NaSn2As2 (R-3m), (11-20) surface, 6.1 Å film by DFT-PBE => specific surface energy 0.5 J/m2
RuNiAl2 (110) (#123), 4.2 Å thick by DFT-PBE (remark: doubtful: it includes the strain energy of another functional's geometry) => specific surface energy 2.0 J/m2
Zn2CdO3 (100) (#36), 5.1 Å thick by BLYP+D3(BJ) (remark: doubtful: it includes the strain energy of another functional's geometry) => specific surface energy 1.5 J/m2
Mn2Co (001) (#69), 12.0 Å thick by MACE-MPA-0 (machine-learned potential) => specific surface energy 2.9 J/m2